Crystal  System  Functional  Remark  Shift in bulk-based ionization potential from the bare-slab value (averaged over both surfaces) [eV]
a free-standing (011) film of 8 cation layers cut from monoclinic (P21/c) Hf0.5Zr0.5O2  Hf and Zr in alternate planes, with 5 H2O taken up on each face per 38 Å² cell  one-shot HSE06 on r2SCAN+rVV10 orbitals and geometries  not checked against measurements; some molecules are loosely bound and turn easily; sensitive to the arrangement of H  -0.50